Computed values

formula, system, theory, remark, result
hydrogen interstitial defect in amorphous In-Ga-Zn oxide of metal composition In:Ga:Zn = 3:1:1, 168-atom model no. 6, DD-PBE0 + transition-state theory with r2SCAN prefactors, "a learned potential made the glass; the activation energy is too high, to judge by measurements", "log D_0 (base 10, D_0 in cm²/s) from the Arrhenius relation D = D_0 exp(-E_a/kT), q = +1, 100 to 400 °C -2.3"
interstitial H in amorphous In-Sn-Zn oxide (In:Sn:Zn = 3:1:2), 145-atom sample no. 1, HSE06 + transition-state theory with r2SCAN prefactors, "a learned potential made the glass; the activation energy is too high, to judge by measurements on In-Ga-Zn oxides", "log D_0 (base 10, D_0 in cm²/s) from the Arrhenius relation D = D_0 exp(-E_a/kT), q = +1, 100 to 400 °C -2.6"
hydrogen interstitial defect in amorphous In-Ga-Zn oxide of metal composition In:Ga:Zn = 1:1:2, 162-atom model no. 4, HSE06 (relaxed in HSE06) + transition-state theory with r2SCAN prefactors, "a learned potential made the glass; the activation energy is too high, to judge by measurements", "log D_0 (base 10, D_0 in cm²/s) from the Arrhenius relation D = D_0 exp(-E_a/kT), q = +1, 100 to 400 °C -1.6"
hydrogen interstitial defect in amorphous In-Ga-Zn oxide of metal composition In:Ga:Zn = 1:4:1, 174-atom model no. 7, r2SCAN + transition-state theory, "a learned potential made the glass; the activation energy is too high, to judge by measurements", "log D_0 (base 10, D_0 in cm²/s) from the Arrhenius relation D = D_0 exp(-E_a/kT), q = +1, 100 to 400 °C -1.8"
hydrogen interstitial defect in amorphous In-Ga-Zn oxide of metal composition In:Ga:Zn = 1:1:4, 156-atom model no. 1, HSE06 (relaxed in HSE06) + transition-state theory with r2SCAN prefactors, "a learned potential made the glass; the activation energy is too high, to judge by measurements", "log D_0 (base 10, D_0 in cm²/s) from the Arrhenius relation D = D_0 exp(-E_a/kT), q = +1, 100 to 400 °C -1.5"
interstitial H in amorphous InGaZnO4, 168-atom sample no. 1, HSE06 + transition-state theory with r2SCAN prefactors, "a learned potential made the glass; the activation energy is too high, to judge by measurements", "log D_0 (base 10, D_0 in cm²/s) from the Arrhenius relation D = D_0 exp(-E_a/kT), q = +1, 100 to 400 °C -0.4"
O-vacancy defect in an a-In-Ga-O film composition of In:Ga = 1:1 (atomic), 180-atom model no. 8, HSE06 (relaxed in HSE06) + transition-state theory with r2SCAN prefactors, a learned potential made the glass; not checked against measurements, "log D_0 (base 10, D_0 in cm²/s) from the Arrhenius relation D = D_0 exp(-E_a/kT), q = +2, 100 to 400 °C -1.1"
interstitial H in amorphous In-Ga-Zn oxide (In:Ga:Zn = 4:1:1), 174-atom sample no. 7, HISS + transition-state theory with r2SCAN prefactors, "a learned potential made the glass; the activation energy is too high, to judge by measurements; corrected for the glass's own relaxation", "log D_0 (base 10, D_0 in cm²/s) from the Arrhenius relation D = D_0 exp(-E_a/kT), q = +1, 100 to 400 °C -1.2"
hydrogen interstitial defect in amorphous In-Ga-Zn oxide of metal composition In:Ga:Zn = 5:1:3, 168-atom model no. 1, DD-PBE0 + transition-state theory with r2SCAN prefactors, "a learned potential made the glass; the activation energy is too high, to judge by measurements", "log D_0 (base 10, D_0 in cm²/s) from the Arrhenius relation D = D_0 exp(-E_a/kT), q = +1, 100 to 400 °C -1.3"
"H_i defect in amorphous In-Ga oxide, cation ratio In:Ga = 3:1", 180-atom model no. 1, HSE06 (relaxed in HSE06) + transition-state theory with r2SCAN prefactors, "a learned potential made the glass; the activation energy is too high, to judge by measurements", "log D_0 (base 10, D_0 in cm²/s) from the Arrhenius relation D = D_0 exp(-E_a/kT), q = +1, 100 to 400 °C -1.1"
"H_i defect in amorphous In-Ga oxide, cation ratio In:Ga = 1:5", 180-atom model no. 1, DD-PBE0 + transition-state theory with r2SCAN prefactors, "a learned potential made the glass; the activation energy is too high, to judge by measurements", "log D_0 (base 10, D_0 in cm²/s) from the Arrhenius relation D = D_0 exp(-E_a/kT), q = +1, 100 to 400 °C -1.5"
O-vacancy defect in an a-In-Zn-O film composition of In:Zn = 2:1 (atomic), 168-atom model no. 5, DD-PBE0 + transition-state theory with r2SCAN prefactors, a learned potential made the glass; not checked against measurements; corrected for the glass's own relaxation, "log D_0 (base 10, D_0 in cm²/s) from the Arrhenius relation D = D_0 exp(-E_a/kT), q = +2, 100 to 400 °C -0.4"